First-principles data

| formula | space group | system | functional | Debye characteristic temperature from elastic data [K] |
|---|---|---|---|---|
| BeZn₂Te₂Se | Cm | - | r²SCAN | 271.0 |
| SrPtAl2 | P21/m | on the lattice of SrFeAl2 | GGA-PBEsol | 289.2 |